Simulation summary

crystal & space group & system & functional & remark & result \\
\hline
C & Fd$\bar{3}$m & Si–B defect pair (Si$_\text{C}$–B$_\text{C}$), charge +1, atom: C with 1 B at 1.53 Å and 3 C at 1.53 to 1.61 Å, 1.5 Å from the defect & HSE06 ΔSCF on r²SCAN geometries & such values missed their lab check; one k-point can split like atoms by about 0.3 eV & C 1s core-level binding energy shift from the defect-free crystal 0.48 eV \\
fluorinated monoclinic HfO$_{2}$($\bar{1}$11) surface (18.3 F/nm²) & - & C atom (bonded to H and 2 C; one of 5 alike) of intact adsorbed aniline, surface coverage 0.76 nm⁻² & r²SCAN ΔSCF on r²SCAN+rVV10 geometries & not checked against measurements; the surface is metastable, as it has a lower form; a bond of the surface opens & ΔE$_{B}$ C 1s vs. gas-phase aniline C bonded to H and 2 C, mean over 5 such atoms 0.85 eV; initial-state part of the C 1s shift (relative to C bonded to H and 2 C in gaseous aniline, a mean over 5 such atoms) 1.83 eV; final-state (screening) part of the C 1s shift (relative to C bonded to H and 2 C in gaseous aniline, a mean over 5 such atoms) -0.98 eV \\